First-principles data

m-zirconium oxide, Cl on the O site neighboring Nb on the Zr site (Cl$_{\mathrm{O}}$–Nb$_{\mathrm{Zr}}$), charge -1, spin 1/2, on the O site with 3 Zr at a mean 2.09 Å, about C1 symmetry, nucleus: Zr with 7 O at 2.06 to 2.30 Å, 3.4 Å from the atom with the most spin
functional: DD-PBE0 on HSE06 geometries
remark: hardly checked against measurements for such a metal; the isotropic part lacks core polarization
axial hyperfine parameter b of ⁹¹Zr (defined by A∥ = a + 2b): 0.49 MHz

bixbyite yttrium(III) oxide, Ca on the Y site neighboring Zr on the Y site (Ca$_{\mathrm{Y}}$–Zr$_{\mathrm{Y}}$), charge +1, spin 1/2, on the Y site with 6 O at a mean 2.28 Å and the Y site with 6 O at a mean 2.28 Å, about C1 symmetry, nucleus: Zr with 6 O at 2.07 to 2.22 Å, part of the defect, 5.59 Å from the atom with the most spin
functional: HSE
remark: the isotropic part lacks core polarization
axial hyperfine parameter b of ⁹¹Zr (defined by A∥ = a + 2b): -0.03 MHz

HfZrO$_{4}$ (hafnium zirconate) (Pc), Mg on the Hf site neighboring Ta on the Hf site (Mg$_{\mathrm{Hf}}$–Ta$_{\mathrm{Hf}}$), polar orthorhombic phase, Hf and Zr in alternate (001) planes, charge 0, spin 1/2, about C1 symmetry, nucleus: Zr with 7 O at 2.02 to 2.28 Å, 2.28 Å from the atom with the most spin
functional: r²SCAN on HSE06 geometries
remark: the isotropic part lacks core polarization; in a test radical the isotropic part was over 25% off the all-electron value
axial hyperfine parameter b of ⁹¹Zr (defined by A∥ = a + 2b): -0.20 MHz

AlN (aluminium nitride), S on the N site neighboring Zr on the Al site (S$_{\mathrm{N}}$–Zr$_{\mathrm{Al}}$), charge +1, spin 1/2, about Cs symmetry, nucleus: Zr with 4 N at 2.04 to 2.42 Å and 1 S at 2.44 Å, part of the defect and with the most spin
functional: DD-PBE0 on HSE06 geometries
remark: hardly checked against measurements for such a metal; the orbital term is left out, and may be large; the isotropic part lacks core polarization
axial hyperfine parameter b of ⁹¹Zr (defined by A∥ = a + 2b): 17.3 MHz

HfO2 (Pca21), La on Hf's site next to Zr on Hf's site, charge 0, spin 1/2, about C1 symmetry, nucleus: Zr with 7 O at 1.98 to 2.31 Å, part of the defect, 3.69 Å from the atom with the most spin
functional: r²SCAN on HSE06 geometries
remark: a lower, rearranged state exists; the electron may be partly the host's own; the isotropic part lacks core polarization; in a test radical the isotropic part was over 25% off the all-electron value
axial hyperfine parameter b of ⁹¹Zr (defined by A∥ = a + 2b): -0.07 MHz